{"compound": "rhombohedral KCd₄As₃", "space_group": "R-3m, rhombohedral", "system": "neutral As-on-Cd antisite defect (4-fold site), 32 atoms/cell", "method": "DFT-r2SCAN", "mean outward displacement of first-shell atoms from the defect site [angstrom]": -0.071, "maximum host-atom displacement [angstrom]": 0.204}